a-InZnO (In:Zn = 1:2), Zn atom (bonded to 3 O; to 4 O without the defect; 1.70 Å from the defect) at an O vacancy (charge 0; the missing O was bonded to 3 Zn; nearest metals Zn at 1.5 Å, Zn at 1.7 Å, Zn at 1.7 Å, Zn at 2.9 Å and Zn at 3.2 Å) by r2SCAN (remark: such values missed their lab check; a learned potential made the glass) → ⁶⁷Zn quadrupole coupling C_Q (eQV_zz/h) -21.2 MHz, EFG tensor asymmetry 0.62
In-Ga-Zn oxide (amorphous, 1:4:1 metal atomic ratio), Zn atom (bonded to 4 O at 1.97 to 2.11 Å), pristine structure from quench run 8 by HSE06 on r2SCAN geometries (remark: such values missed their lab check; a learned potential made the glass) → ⁶⁷Zn quadrupole coupling C_Q (eQV_zz/h) -22.3 MHz
In-Ga-Zn oxide (amorphous, 2:3:1 metal atomic ratio), Zn atom (bonded to 4 O; 1.46 Å from the defect) at an O vacancy with one H 3.9 Å away (charge -1; as H on metal; the missing O was bonded to 1 In, 2 Ga and 1 Zn; the metals nearest to the vacant site are Zn at 1.5 Å, Ga at 1.8 Å, Ga at 2.1 Å, Zn at 2.6 Å and In at 3.6 Å) by HSE06 on r2SCAN geometries (remark: such values missed their lab check; a learned potential made the glass; metals trap two of the electrons, and in HSE06 such forms are almost never as stable as charge +1) → ⁶⁷Zn quadrupole coupling C_Q (eQV_zz/h) 6.9 MHz
In-Ga-Zn oxide (amorphous, 3:1:1 metal atomic ratio), Zn atom (bonded to 5 O; 2.70 Å from the defect) at an O vacancy holding one H (charge +1; as H on metal; the missing O was bonded to 2 In, 1 Ga and 1 Zn; nearest metals Ga at 1.7 Å, In at 2.2 Å, In at 2.3 Å, Zn at 2.7 Å and Ga at 3.2 Å) by LAK on r2SCAN geometries (remark: such values missed their lab check; a learned potential made the glass; includes a lasting rearrangement of the glass) → ⁶⁷Zn quadrupole coupling C_Q (eQV_zz/h) -26.1 MHz
In-Ga-Zn oxide (amorphous, 1:1:4 metal atomic ratio), Zn atom (bonded to 4 O; 3.71 Å from the defect) at an O vacancy with one H 3.4 Å away (charge -1; as H on metal; the missing O was bonded to 1 Ga and 2 Zn; the metals nearest to the vacant site are Zn at 1.6 Å, Zn at 1.7 Å, Zn at 2.1 Å, Zn at 2.2 Å and Zn at 3.3 Å) by r2SCAN (remark: such values missed their lab check; a learned potential made the glass; it may ionize in a larger cell; metals trap two of the electrons, and in HSE06 such forms are almost never as stable as charge +1; includes a lasting rearrangement of the glass) → ⁶⁷Zn quadrupole coupling C_Q (eQV_zz/h) -22.5 MHz, EFG tensor asymmetry 0.82
a-InZnO (In:Zn = 1:1), Zn atom (neighbours O at 1.93, 1.94 and 1.97 Å; H at 1.67 Å; nearest metal Zn at 2.72 Å; 1.67 Å from the defect) at an O vacancy holding two H (charge 0; as two H on metals; the missing O was bonded to 3 In; nearest metals In at 1.9 Å, In at 2.3 Å, In at 2.4 Å, Zn at 3.2 Å and Zn at 3.3 Å) by HSE06 on r2SCAN geometries (remark: such values missed their lab check; a learned potential made the glass; includes a lasting rearrangement of the glass) → ⁶⁷Zn quadrupole coupling C_Q (eQV_zz/h) -10.1 MHz, EFG tensor asymmetry 0.58
a-GaZnO (Ga:Zn = 1:5), Zn atom (bonded to 4 O; 3.33 Å from the defect) at an O vacancy (charge +2; the missing O was bonded to 4 Zn; nearest metals Zn at 2.3 Å, Zn at 2.4 Å, Zn at 2.6 Å, Zn at 3.3 Å and Zn at 3.4 Å) by HSE06 on r2SCAN geometries (remark: such values missed their lab check; a learned potential made the glass; the sign means little, as η is near 1) → ⁶⁷Zn quadrupole coupling C_Q (eQV_zz/h) -18.5 MHz
amorphous In-Ga-Zn oxide (In:Ga:Zn = 2:1:2), Zn atom (bonded to 4 O; 3.29 Å from the defect) at an O vacancy holding one H (charge +1; as H on metal; the missing O was bonded to 2 Ga and 1 Zn; nearest metals Ga at 1.7 Å, Zn at 2.1 Å, Ga at 2.8 Å, Zn at 2.9 Å and In at 3.4 Å) by r2SCAN (remark: such values missed their lab check; a learned potential made the glass; includes a lasting rearrangement of the glass) → ⁶⁷Zn quadrupole coupling C_Q (eQV_zz/h) 27.9 MHz, EFG tensor asymmetry 0.77
a-InZnO (In:Zn = 2:1), Zn atom (bonded to 4 O; 3.16 Å from the defect) at an O vacancy (charge +2; the missing O was bonded to 3 In and 1 Zn; nearest metals In at 2.0 Å, Zn at 2.4 Å, In at 2.5 Å, In at 2.6 Å and Zn at 3.2 Å) by HSE06 on r2SCAN geometries (remark: such values missed their lab check; a learned potential made the glass) → ⁶⁷Zn quadrupole coupling C_Q (eQV_zz/h) 20.6 MHz
a-InZnO (In:Zn = 1:5), Zn atom (bonded to 5 O; to 4 O without the defect; 2.36 Å from the defect) at interstitial H (charge -1; as a hydroxyl; nearest metals Zn at 2.4 Å, Zn at 2.4 Å, Zn at 2.6 Å, Zn at 2.8 Å and In at 2.9 Å) by HSE06 on r2SCAN geometries (remark: such values missed their lab check; a learned potential made the glass; it may ionize in a larger cell; metals trap two of the electrons, and in HSE06 such forms are almost never as stable as charge +1) → ⁶⁷Zn quadrupole coupling C_Q (eQV_zz/h) -9.5 MHz
In-Ga-Zn oxide (amorphous, 1:3:6 metal atomic ratio), Zn atom (bonded to 4 O; 2.76 Å from the defect) at an O vacancy (charge +2; the missing O was bonded to 1 Ga and 3 Zn; nearest metals Zn at 2.0 Å, Zn at 2.5 Å, Zn at 2.8 Å, Zn at 2.8 Å and Ga at 3.0 Å) by r2SCAN (remark: such values missed their lab check; a learned potential made the glass; includes a lasting rearrangement of the glass) → ⁶⁷Zn quadrupole coupling C_Q (eQV_zz/h) 24.7 MHz, EFG tensor asymmetry 0.69
InGaZnO4 in a low-density amorphous state at 5.53 g/cm³, Zn atom (neighbours O at 1.92, 1.92 and 2.06 Å; H at 1.72 Å; nearest metal In at 2.80 Å; 1.72 Å from the defect) at an O vacancy with one H 2.2 Å away (charge -1; as H on metal; the missing O was bonded to 2 In and 1 Ga; the metals nearest to the vacant site are In at 1.4 Å, In at 1.9 Å, Ga at 2.9 Å, Zn at 3.0 Å and Ga at 3.1 Å) by HSE06 on r2SCAN geometries (remark: such values missed their lab check; a learned potential made the glass; it may ionize in a larger cell; metals trap two of the electrons, and in HSE06 such forms are almost never as stable as charge +1) → ⁶⁷Zn quadrupole coupling C_Q (eQV_zz/h) -29.3 MHz, EFG tensor asymmetry 0.57
a-InZnO (In:Zn = 5:1), Zn atom (bonded to 4 O at 1.94 to 2.04 Å), pristine structure from quench run 5 by r2SCAN (remark: such values missed their lab check; a learned potential made the glass; the sign means little, as η is near 1) → ⁶⁷Zn quadrupole coupling C_Q (eQV_zz/h) 14.9 MHz, EFG tensor asymmetry 0.96
In-Ga-Zn oxide (amorphous, 1:1:2 metal atomic ratio), Zn atom (neighbours O at 1.90, 1.95 and 1.96 Å; H at 1.71 Å; nearest metal Ga at 2.85 Å; 1.71 Å from the defect) at interstitial H (charge -1; as H on metal; nearest metals Zn at 1.7 Å, Ga at 1.7 Å, Zn at 2.6 Å, Ga at 3.2 Å and In at 3.3 Å) by HSE06 on r2SCAN geometries (remark: such values missed their lab check; a learned potential made the glass; usually not the lowest form at this charge; includes a lasting rearrangement of the glass) → ⁶⁷Zn quadrupole coupling C_Q (eQV_zz/h) -13.2 MHz, EFG tensor asymmetry 0.24
amorphous In-Ga-Zn oxide (In:Ga:Zn = 10:1:1), Zn atom (bonded to 4 O at 1.91 to 2.05 Å), defect-free, quenched sample 6 by HSE06 on r2SCAN geometries (remark: such values missed their lab check; a learned potential made the glass) → ⁶⁷Zn quadrupole coupling C_Q (eQV_zz/h) 25.4 MHz
a-GaZnO (Ga:Zn = 1:2), Zn atom (bonded to 4 O; 3.29 Å from the defect) at interstitial H (charge -1; as H on metal; nearest metals Zn at 1.6 Å, Zn at 2.0 Å, Zn at 2.7 Å, Zn at 2.9 Å and Zn at 3.0 Å) by LAK on r2SCAN geometries (remark: such values missed their lab check; a learned potential made the glass; usually not the lowest form at this charge; includes a lasting rearrangement of the glass) → ⁶⁷Zn quadrupole coupling C_Q (eQV_zz/h) 22.6 MHz